r2SCAN+U gives CoAl2CrO6 (R3) a volumetric mass density of 4.89 g/cm^3 and an energy relative to competing phases of 53 meV atom⁻¹.

r2SCAN+U predicts that Cr3F7 (C2/m) has a cell volume per atom of 13.1 A^3/atom.

r²SCAN predicts that Ta2O5 (I4_1/amd) has an ε∞ (r2SCAN) of 4.87. Experiment gives Ta2O5 (phase not stated) an electronic permittivity of 4.84 (from refractive index squared).

r²SCAN gives Er2Rh3Si (R-3m) a cell volume per atom of 16.8 A^3/atom.

r2SCAN+D4 gives BiBO3 (R3m) a volumetric mass density of 7.35 g/cm^3.

r²SCAN gives GdZrTaB6 (P6_3/mmc) a net spin moment of 0.78 Bohr magnetons per atom.

PBE gives MgMn3Fe3SiP3 (P-6m2) a volumetric mass density of 5.90 g/cm^3, an energy relative to competing phases of 36 meV atom⁻¹, a crystal binding energy relative to isolated atoms of 4.42 eV atom⁻¹ and an electronic density of states at the Fermi level N(EF) of 0.62 per eV per atom.

r²SCAN predicts that TlRuF6 (R-3) has a cell volume per atom of 15.5 A^3/atom.

r²SCAN gives Na2UTcO6 (P2_1/c) a net spin moment of 0.00 Bohr magnetons per atom.

r²SCAN predicts that K3Sb2(NO3)2F7 (C2/m) has a net spin moment of 0.00 Bohr magnetons per atom.

HSE06 with spin-orbit coupling predicts that TlCaBr3 (R3c) has a HSE06+SOC band gap of 4.59 eV, a HSE06 spin-splitting energy ΔE at the VBM of 133 meV, a HSE06 spin splitting at the conduction band minimum of 91 meV, a HSE06 Rashba coefficient αR at the CBM of 0.51 eV Å, a fraction of the CBM spin texture along a single axis (HSE06) of 80 % and an overall single-axis fraction of the CBM spin texture (HSE06) of 56 %.

r2SCAN+rVV10 predicts that LuBi3O6 (R3) has a theoretical energy gap of 2.56 eV.

r2SCAN+rVV10 gives RbK2SmV2O8 (P-3m1) a bulk elastic modulus of 51 GPa.

r2SCAN+rVV10 predicts that ReOF5 (P-1) has an E_latt of 59.9 kJ/mol.

r²SCAN gives Ga2Sn5S11 (P-3m1) a cell volume per atom of 23.8 A^3/atom.

r²SCAN predicts that Na2Ba4W2O11 (Amm2) has a cell volume per atom of 15.7 A^3/atom.

r2SCANh gives Cs2RbAgF6 (Fm-3m) a net spin moment of 0.00 Bohr magnetons per atom.

r2SCAN+U predicts that CoMn2TeO6 (R3) has a cell volume per atom of 11.4 A^3/atom.

r²SCAN gives Rb2IrTe2 (Immm) a volumetric mass density of 5.82 g/cm^3, an energy relative to competing phases of 170 meV atom⁻¹, a crystal binding energy relative to isolated atoms of 3.30 eV atom⁻¹ and an electronic density of states at the Fermi level N(EF) of 0.30 per eV per atom.

PBEsol gives TlSnF3 (Cm) a ΔEf of -2.03 eV atom⁻¹.

r²SCAN predicts that the (111) surface of C15 LaOs2 (Fd-3m) (another cut) has a surface energy per unit area of 1.54 J m-2.

PBE gives CaRhSn2 (Cmcm) a cell volume per atom of 22.8 A^3/atom.

r²SCAN gives Pb2Th5O11F2 (Imm2) a ΔEf of -3.61 eV atom⁻¹.

PBE predicts that TaCoB (Pnma) has a volumetric mass density of 12.68 g/cm^3, an energy relative to competing phases of 6 meV atom⁻¹, a crystal binding energy relative to isolated atoms of 7.09 eV atom⁻¹ and an electronic density of states at the Fermi level N(EF) of 0.79 per eV per atom.

r2SCAN+rVV10 predicts that AgInGeS4 (I-4) has a ΔEf of -0.49 eV atom⁻¹.

r²SCAN gives chalcopyrite LiInTe2 (I-42d) a cell volume per atom of 33.4 A^3/atom.

PBE gives CsFe2O3(OH) (Ama2) a net spin moment of 0.00 Bohr magnetons per atom.

r²SCAN predicts that Ac2Ti2As2O3 (I4/mmm) has a ΔEf of -2.58 eV atom⁻¹.

r²SCAN gives LaCoGe (P4/nmm) (no spin) a volumetric mass density of 7.25 g/cm^3, a crystal binding energy relative to isolated atoms of 4.72 eV atom⁻¹ and an electronic density of states at the Fermi level N(EF) of 0.73 per eV per atom.

r²SCAN predicts that CsIF (I4/mmm) has a ΔEf of -1.94 eV atom⁻¹.

r²SCAN predicts that Ca2BN2Cl (C2/m) has a ΔEf of -1.67 eV atom⁻¹.

PBE with spin-orbit coupling in second variation predicts that LiMn3Fe3P4 (P-6m2) has a magnetocrystalline anisotropy constant K (PBE) of 0.34 MJ/m³, a MAE per magnetic atom (PBE) of 0.047 meV and a μ_orb(PBE) of the highest-moment atom of 0.022 μ_B.